Simulation summary

With HISS, we obtain for ordered Mg₀.₂₅Cd₀.₂₅Hg₀.₅Te (#111) a calculated smallest direct gap of 1.371 eV.

With DFT (r2SCAN), we obtain for BiCl₆CsCu₂ (#148) (-3% uniaxial deformation along [0001]) a volume of 33 Å³ per atom.

Calculations on post-perovskite calcium stannate (+1% uniaxial deformation along [100]) with PET-OMat-S+D3(BJ) (machine-learned potential) yield an energy relative to the unstrained cell of 1.176 meV/atom and a uniaxial stress, positive in tension of 3.030 GPa.

With DFT (PBEsol), we obtain for InMg₂N (#166) an elastic constant C13 of 16.62 GPa, an elastic constant C33 of 105.6 GPa, an elastic constant C44 of 13.45 GPa and a Poisson's ratio (Hill average) of 0.276.